hybrid DFT (HSE06) predicts that orthorhombic In₃AsSe₃ [Pmn2₁, no. 31] has a calculated E_g of 1.0 eV.
hybrid DFT (HSE06) predicts that tetragonal La₂HgO₂Te₂ [P4₂/nmc, no. 137] has a calculated E_g of 1.5 eV.
hybrid DFT (HSE06) gives spinel cadmium orthosilicate a calculated E_g of 2.9 eV.
hybrid DFT (HSE06) predicts that tetragonal V₅O₈(PO₄)₃ [P4/n, no. 85] has a calculated E_g of 2.8 eV.